First-principles data

Compound	Space group	System	Theory	Remark	Result
low-density a-InGaZnO4 model with ρ = 4.75 g·cm⁻³	-	O atom (bonded to 1 Ga and 2 Zn; 2.95 Å from the defect) at interstitial H (charge +1; as a hydroxyl; nearest metals Ga at 2.4 Å, Ga at 2.6 Å, Zn at 2.7 Å, Zn at 2.9 Å and In at 3.2 Å)	DFT (r2SCAN)	such values missed their lab check; a learned potential made the glass	oxygen-17 quadrupolar coupling C_Q 5.33 MHz; quadrupole asymmetry parameter η 0.56
monoclinic HfO4Zr	No. 7	interstitial H atom (H_i), polar orthorhombic phase, Hf and Zr in alternate (001) planes, charge 0, spin 1/2, about C1 symmetry, nucleus: Hf with 7 O at 2.04 to 2.31 Å and 1 H at 2.41 Å, 3.37 Å from the atom with the most spin	hybrid DFT (HSE06)	hardly checked against measurements for such a metal; this charge is never the stable one; the isotropic part lacks core polarization	isotropic component of the ¹⁷⁷Hf hyperfine tensor -9.76 MHz; ¹⁷⁷Hf dipolar HFC A_dip (A∥ = A_iso + 2A_dip) 1.16 MHz
a Si dangling bond (backed by two O and one Si) near the interface of SiO2 on Si0.75Ge0.25(110) strained to Si	-	1.4 Å into the amorphous SiO2 from interface 1, total charge +1, reaction: Si-H + H in a bond of the channel → bare Si + H2	hybrid DFT (HSE06)	one path at one site in one model; this method missed its lab check	energy of the reaction's starting state measured from an isolated uncharged dangling bond, H2 in vacuum and a hole at the Si0.75Ge0.25 valence-band top -0.59 eV; transition state energy (E_TS) with respect to the isolated neutral DB, gaseous H2 and a hole at the Si0.75Ge0.25 valence band edge 0.84 eV; E_FS relative to isolated DB⁰ + H2(g) + h⁺ at the Si0.75Ge0.25 VBM -0.38 eV
alpha-quartz O2Si	-	Sn substitutional on Si (Sn_Si), charge -1, spin 1/2, about C1 symmetry, nucleus: Si with 4 O at 1.57 to 1.63 Å, 3.37 Å from the atom with the most spin	r2SCAN on HSE06 geometries	a lower, rearranged state exists; the isotropic part lacks core polarization	²⁹Si Fermi contact term -15.9 MHz; anisotropic ²⁹Si hyperfine constant b (A∥ = a + 2b) -0.82 MHz
NH(ad) on Ir(211) precovered with the same species at an areal density of 9.1 nm⁻²	-	periodic surface cell of 1.09 square nanometres	r2SCAN+rVV10//rev-vdW-DF2	the same calculation in rev-vdW-DF2 missed its lab check on clean surfaces	formation energy relative to NH3(g) and H2(g) 0.78 eV; adsorption energy penalty vs. the clean surface (positive = weaker binding) 1.23 eV
diamond cubic Si	No. 227	interstitial Tc atom (Tc_i), charge 0, spin 1/2, about D2d symmetry, nucleus: Si with 4 Si at 2.35 to 2.36 Å, 8.17 Å from the atom with the most spin, mean of 8 alike	PBEsol on HSE06 geometries	not a gapped ground state in this method; sensitive to the k-mesh	spin density integrated over the atom's Voronoi cell 0.004 electrons
the gas-phase dissociative ionization e⁻ + TiHF → TiH⁺ + F + 2 e⁻	-	-	PBE0-D3(BJ)//ωB97X-D3(BJ)	not checked against measurements	thermochemical onset at 0 K 12.86 eV
borophosphosilicate glass with three B and two P to 14 Si (modelled as Si28B6P4O75)	-	one CO2 molecule, at one cell's bottleneck, in a ring of 8 Si, 1 B, 2 P and 11 O atoms, centred 1.85 Å from the nearest atom of the undisturbed glass, closest contact C to O 2.52 Å	r2SCAN on r2SCAN+rVV10 geometries	not checked against measurements; the glass is a bond-switching model	bottleneck energy of the easiest permeation path through the glass, relative to the permeant in vacuum 0.68 eV; percolation barrier for diffusion through the glass, measured from the deepest site 0.74 eV
HCOOH* + O* → HCOO* + OH* on Mo(110) predosed to 10.7 O per nm²	-	periodic surface cell of 1.12 square nanometres	rev-vdW-DF2	not checked against measurements; the layer rearranges into a lower form than its reference; the layer has a lower arrangement that the search missed	surface reaction energy ΔE, each adsorbate in its own cell -0.58 eV
am-Ga2O3	-	Ga atom (bonded to 4 O; 2.84 Å from the defect) at interstitial H (charge -1; as H on metal; nearest metals Ga at 1.6 Å, Ga at 2.1 Å, Ga at 2.8 Å, Ga at 2.8 Å and Ga at 3.5 Å)	LAK on r2SCAN geometries	such values missed their lab check; a learned potential made the glass; usually not the lowest form at this charge	C_Q (e²qQ/h) of ⁷¹Ga 18.3 MHz
zinc-blende GeSi	-	Y substitutional on Si (Y_Si), chemically ordered alloy, total spin moment of 1 μ_B in the 0 charge state and 0 μ_B in the -1 charge state	HISS	such values missed their lab check	reorganization energy in charge state 0, from the optimized geometry of charge state -1 0.21 eV; Huang–Rhys factor S for relaxation in charge state 0 from the geometry of charge state -1 27; effective phonon energy ħΩ in charge state 0, along the 0/-1 configuration coordinate 8 meV; reorganization energy in charge state -1, from the optimized geometry of charge state 0 0.12 eV; Huang–Rhys factor S for relaxation in charge state -1 from the geometry of charge state 0 11; effective phonon energy ħΩ in charge state -1, along the 0/-1 configuration coordinate 10 meV
formation of the CoO(OH)⁺/OH⁻ ion pair in electron collisions with free CoO(OH)2 molecules	-	-	B2GP-PLYP-D3(BJ)//ωB97X-D3(BJ)	not checked against measurements; a ground state's spin is unsure	thermochemical onset at 0 K 10.55 eV
W(110) (clean surface)	-	C atom (bonded to 3 C and Ru; one of 3 alike) of intact adsorbed (2,4-dimethylpentadienyl)(ethylcyclopentadienyl)ruthenium, at a coverage of 0.88/nm²	r2SCAN ΔSCF on r2SCAN+rVV10 geometries	not checked against measurements; partly dissociated, with a bond stretched by over 18%	core-level C 1s binding-energy shift (relative to C bonded to 3 C and Ru in gaseous Ru(EtCp)(dmpd), 1.43, 1.43, 1.50 and 2.15 Å from its heavy neighbours, after adding the adsorbate-free surface's work function) -0.34 eV; initial-state part of the C 1s shift (relative to C bonded to 3 C and Ru in gaseous Ru(EtCp)(dmpd), 1.43, 1.43, 1.50 and 2.15 Å from its heavy neighbours, after adding the adsorbate-free surface's work function) 2.08 eV; final-state (screening) part of the C 1s shift (relative to C bonded to 3 C and Ru in gaseous Ru(EtCp)(dmpd), 1.43, 1.43, 1.50 and 2.15 Å from its heavy neighbours, after adding the adsorbate-free surface's work function) -2.42 eV
α-PbO2-type TiO2 with 2 Sc for Ti and 1 O vacancy in 12 formula units	-	lowest arrangement found, stress-free	DFT (LDA)	the same calculation in r2SCAN+rVV10 missed its lab check; the rutile cell can't hold a distortion that may lower it; these methods wrongly put other TiO2 phases below rutile; the α-PbO2-type cell's phonons weren't tested	energy relative to rutile -34.2 meV per formula unit
decomposition of surface-bound Ru(cyclo-C(CHCH3)CHCHCHCHCH) to adsorbed Ru and adsorbed cyclo-C(CHCH3)CHCHCHCHCH on ruthenium (10-11)	-	-	optB88-vdW//rev-vdW-DF2	the same calculation in rev-vdW-DF2 missed its lab check; close to its periodic image, so may depend on the cell's size	transition-state energy relative to the adsorbed reactant 1.08 eV
SiCl3OH adsorbed on the Si-terminated (112) surface of tetragonal MoSi2	-	-	rev-vdW-DF2	-	zero-point energy change on adsorption (ΔZPE) 0.01 eV; q_ads (Bader) -0.08 e; work function change upon adsorption at one adsorbate per 1.24 nm² 0.26 eV; highest-frequency harmonic mode of the adsorbate 3402 cm^-1